Compound & Symmetry & Method & D(E$_F$) [per eV per atom] \\
\hline
Ba8 Ga2 In1 & C2/m & r2SCAN & 0.52 \\
Ho5 In4 Ni2 & Pbam & r2SCAN & 0.60 \\
Y3BBi & Pm-3m & r2SCAN+rVV10 & 0.53 \\
K5OCl & C2/c & r2SCAN+rVV10 & 0.30 \\
Ni1 Pd1 Sn4 & P4/mmm & r2SCAN & 0.37 \\
RuAl5 & I4/mcm & r2SCAN & 0.42 \\
Al8 Ba1 Sr3 & R3m & r2SCAN & 0.49 \\
Ca1 Mg3 Zn8 & P3m1 & r2SCAN & 0.28 \\